{"compound": "CaTiRhAgBi₃", "space_group": "P3m1, trigonal", "method": "r2SCAN meta-GGA", "V/N [Å³ per atom]": 25.0}